C2H5N3O3 (Cc), at 1 GPa
functional: HSE06+D3(BJ)
conduction-band effective mass: 2.04 m_e

Ba<sub>2</sub>InO<sub>3</sub>Br (P4/nmm, no. 129)
functional: r²SCAN
conduction-band effective mass: 0.36 m_e

Mg<sub>2</sub>SnSiAs<sub>4</sub> (I-4, no. 82), -2% (100) biaxial strain
functional: GLLB-SC
remark: doubtful
conduction-band effective mass: 0.48 m_e

Ag<sub>2</sub>HfS<sub>2</sub>Se (C2/m, no. 12), +1% [010] uniaxial strain
functional: GGA-PBEsol
conduction-band effective mass: 0.38 m_e